Calculated properties

When Fe substituting for Cu in Ir4CuAl5 [P4/mmm] (1 in 4) is calculated with DFT (r2SCAN), the density of states within about 0.4 eV of the Fermi level is 0.195 states/eV per atom, the spin polarisation near the Fermi level is -5.66 %, the net spin moment of the cell is 1.393 μB and the largest spin moment on one atom is 1.698 μB.
We ran DFT (r2SCAN) on a neutral Mg-on-Sb antisite defect (Mg_Sb) in Mg7Sb [P-6m2] (cell size N_atoms = 48) (remark: doubtful) and found that its density of states within about 0.4 eV of the Fermi level is 0.398 states/eV per atom.
When Hf2InTe4 [P2/m] is calculated with DFT (r2SCAN), the density of states within about 0.4 eV of the Fermi level is 0.418 states/eV per atom.
We ran MS-PBEl on a neutral Rh-on-Al antisite defect (Rh_Al) in RhPtAl2 [Cmmm] (cell size N_atoms = 32) and found that its density of states within about 0.4 eV of the Fermi level is 0.309 states/eV per atom.
When La2Ni9Si [Cmmm] is calculated with HISS, the density of states within about 0.4 eV of the Fermi level is 0.449 states/eV per atom.
We ran DFT (PBEsol) on Ir on the Rh site (Ir_Rh) in Hf3Rh2In3 [P-62m] (sublattice concentration 1/6) and found that its density of states within about 0.4 eV of the Fermi level is 0.468 states/eV per atom.
We ran hybrid DFT (HSE06) on a neutral vacancy on the As sublattice (V_As) in In3GaN2As2 [Amm2] (cell size N_atoms = 32) and found that its density of states within about 0.4 eV of the Fermi level is 0.126 states/eV per atom.
We ran DFT (r2SCAN) on Zn on the Co site (Zn_Co) (site 3 of 4) in Rh3Co7 [P-6m2] (4.76% Zn doping) and found that its density of states within about 0.4 eV of the Fermi level is 0.817 states/eV per atom, its spin polarisation near the Fermi level is -53.30 %, its net spin moment of the cell is 41.71 μB and its largest spin moment on one atom is 1.954 μB.
We ran DFT (r2SCAN) on a neutral Bi-on-Au antisite defect (Bi_Au) in PdAuBi6 [R-3] (cell size N_atoms = 32) and found that its density of states within about 0.4 eV of the Fermi level is 0.510 states/eV per atom.
When Li2Ti2Pt2AlGa [P4mm] is calculated with TM, the density of states within about 0.4 eV of the Fermi level is 0.476 states/eV per atom.
We ran DFT (PBEsol) on MgZr3C2 [P6_3/mmc] and found that its density of states within about 0.4 eV of the Fermi level is 0.567 states/eV per atom.
We ran hybrid DFT (HSE06) on Mn on the Ti site (Mn_Ti) in TiTaAlC [P-6m2] (sublattice concentration 1/8) and found that its density of states within about 0.4 eV of the Fermi level is 0.247 states/eV per atom, its spin polarisation near the Fermi level is 4.57 %, its net spin moment of the cell is 3.537 μB and its largest spin moment on one atom is 3.751 μB.